B1WC predicts that Mg3Cd5Se8 (space group Pm) has a calculated widest gap in the density of states around E_F of 2.176 eV and a calculated E_LUMO − E_HOMO of 2.176 eV. MS0 predicts that MgLaZnIn₂ (100) (space group I-4m2) (9.0 Å film) (remark: doubtful: it includes the strain energy of another functional's geometry) has a surface energy γ of 0.98 J/m^2.